one-shot HSE06 on r²SCAN+rVV10 orbitals and geometries run on free-standing SnO2(110) thin film (rutile, P42/mnm, 4 cation layers), 2×1 slab, coverage of 4 HF per 43 Å² on each face (remark: not checked against measurements; some molecules are loosely bound and turn easily; sensitive to the arrangement of H; the k-mesh can miss a band edge) finished: E_vac − E_VBM averaged over both surfaces = 9.87 eV, mean of the top- and bottom-surface EAs = 6.51 eV, calculated band gap E_g (counting any surface states) = 3.4 eV
r²SCAN+rVV10 run on a free-standing (111) film of 5 cation layers cut from cubic (fluorite, Fm-3m) CeO2, with 3 HCl taken up on each face per 51 Å² cell (remark: the same calculation in HSE06 missed its lab check; sensitive to the arrangement of H; the k-mesh can miss a band edge) finished: E_vac − E_VBM(bulk) averaged over both surfaces = 8.42 eV
r²SCAN+rVV10 run on antipolar o-Hf0.5Zr0.5O2 (100) film (Pbca, freestanding, 6 cation layers thick), orientation given in the axes of a 10.0 × 5.2 × 5.1 Å cell, Hf planes alternating with Zr planes, 2 HF per surface, in-plane cell area 27 Å² (remark: the same calculation in HSE06 missed its lab check; sensitive to the arrangement of H; the k-mesh can miss a band edge) finished: E_vac − E_VBM(bulk) averaged over both surfaces = 8.05 eV
r²SCAN+rVV10 run on substrate-free ZrO2 film 6 cation layers thick, cut parallel to the (010) plane of the monoclinic P21/c crystal, with 1 × (3 O → 2 N) substitution on each surface per 27 Å² cell (remark: not checked against measurements; the k-mesh can miss a band edge) finished: E_vac − E_VBM averaged over both surfaces = 5.57 eV, mean of the top- and bottom-surface EAs = 2.70 eV
one-shot HSE06 on r²SCAN+rVV10 orbitals and geometries run on polar o-phase (Pca21) HfO2 (010) film with 6 layers of metal ions and vacuum on both sides, polar axis along c, 2 NH3 adsorbed on each surface per 26 Å² cell (remark: this method missed its lab check; sensitive to the arrangement of H; the k-mesh can miss a band edge) finished: E_vac − E_VBM(bulk) averaged over both surfaces = 5.28 eV
one-shot HSE06 on r²SCAN+rVV10 orbitals and geometries run on polar o-phase (Pca21) Hf0.5Zr0.5O2 (100) film with 6 layers of metal ions and vacuum on both sides, polar axis along c, Hf and Zr occupying alternate planes, 1×2 surface supercell, bare, 1 Be dopant(s) on Hf sites + 1 O vacancy per 51 Å², dopants in the central layers of the film (remark: not checked against measurements; the doped film is only metastable; the k-mesh can miss a band edge) finished: surface ionization energy, face with the higher undoped-film vacuum level = 8.36 eV, I_P at the lower-vacuum-level face (pre-doping) = 7.55 eV, electron affinity on the side that had the higher vacuum level in the undoped film = 3.90 eV, EA on the side with the lower vacuum level before dopant incorporation = 3.09 eV, calculated band gap E_g (counting any surface states) = 4.5 eV
one-shot HSE06 on r²SCAN+rVV10 orbitals and geometries run on freestanding (0001)-oriented film of wurtzite ZnO (P63mc, 7 cation layers thick), p(2×2), +P face capped with 2 OH⁻ and −P face with 2 H⁺, 1 Ca on Zn sites per 36 Å², dopants in the central layers (remark: not checked against measurements; sensitive to the arrangement of H; the k-mesh can miss a band edge) finished: ionization energy at the positive polar face = 5.32 eV, ionization energy of the negative polar surface = 5.93 eV, depth of the conduction band minimum below the vacuum level of the positive polar face = 2.57 eV, P− surface electron affinity = 3.17 eV, calculated band gap E_g (counting any surface states) = 2.8 eV
one-shot HSE06 on r²SCAN+rVV10 orbitals and geometries run on (001)-cut slab of θ-Al2O3 (C2/m) with 6 cationic layers and vacuum on both sides, 11.8 x 2.9 x 5.6 Å reference cell for hkl, uncovered surfaces (remark: not checked against measurements; the k-mesh can miss a band edge) finished: E_vac − E_VBM averaged over both surfaces = 9.51 eV, mean of the top- and bottom-surface EAs = 4.54 eV, calculated band gap E_g (counting any surface states) = 5.0 eV
r²SCAN+rVV10 run on polar o-phase (Pca21) Hf0.5Zr0.5O2 (100) film with 6 layers of metal ions and vacuum on both sides, polar axis along c, Hf and Zr occupying alternate planes, 1×2 surface supercell, bare, 1 Zn dopant(s) on Hf sites + 1 O vacancy per 51 Å², dopants in the central layers of the film (remark: not checked against measurements; the doped film is only metastable; the k-mesh can miss a band edge) finished: surface ionization energy, face with the higher undoped-film vacuum level = 7.59 eV, I_P at the lower-vacuum-level face (pre-doping) = 7.34 eV, electron affinity on the side that had the higher vacuum level in the undoped film = 3.81 eV, EA on the side with the lower vacuum level before dopant incorporation = 3.55 eV, calculated band gap E_g (counting any surface states) = 3.8 eV
r²SCAN+rVV10 run on a free-standing (101) film of 6 cation layers cut from tetragonal (P42/nmc) ZrO2, indexed on a 3.6 × 3.6 × 5.2 Å cell, bare, doped with 1 Nb for Zr and 1 N for O per 45 Å² cell, dopants in the second cation layer (remark: not checked against measurements; the k-mesh can miss a band edge) finished: ionization potential (IP) at the face nearest the dopants = 7.14 eV, ionization energy (IE) on the side opposite the dopants = 7.15 eV, E_vac − E_CBM at the surface near the dopants = 3.49 eV, electron affinity E_ea of the film face away from the dopants = 3.50 eV, calculated band gap E_g (counting any surface states) = 3.6 eV
one-shot HSE06 on r²SCAN+rVV10 orbitals and geometries run on a free-standing (11-20) film of 10 cation layers cut from wurtzite (P63mc) GaN, with 3 H2O taken up on each face per 29 Å² cell (remark: not checked against measurements; sensitive to the arrangement of H; the k-mesh can miss a band edge) finished: E_vac − E_VBM averaged over both surfaces = 6.37 eV, mean of the top- and bottom-surface EAs = 2.79 eV
one-shot HSE06 on r²SCAN+rVV10 orbitals and geometries run on substrate-free ZrO2 film 6 cation layers thick, cut parallel to the (-111) plane of the monoclinic P21/c crystal, each face with 2 H2O taken up, 2 La-for-Zr substitution plus 1 O vacancy per 44 Å² cell, dopants at the surface (remark: not checked against measurements; includes a lasting rearrangement of the host; sensitive to the arrangement of H; the k-mesh can miss a band edge) finished: ionization potential (IP) at the face nearest the dopants = 7.03 eV, ionization energy (IE) on the side opposite the dopants = 7.36 eV, E_vac − E_CBM at the surface near the dopants = 1.64 eV, electron affinity E_ea of the film face away from the dopants = 1.98 eV, calculated band gap E_g (counting any surface states) = 5.4 eV
one-shot HSE06 on r²SCAN+rVV10 orbitals and geometries run on a free-standing (010) film of 6 cation layers cut from polar orthorhombic (Pca21) HfO2, polar axis c, 2×1 cell, bare, doped with 2 Gd for Hf and 1 O vacancy per 53 Å² cell, dopants in the outermost cation layer at the face with the higher vacuum level before doping (remark: not checked against measurements; the k-mesh can miss a band edge; 4f levels left out) finished: surface ionization energy, face with the higher undoped-film vacuum level = 7.02 eV, I_P at the lower-vacuum-level face (pre-doping) = 8.89 eV, electron affinity on the side that had the higher vacuum level in the undoped film = 2.34 eV, EA on the side with the lower vacuum level before dopant incorporation = 4.21 eV, calculated band gap E_g (counting any surface states) = 4.7 eV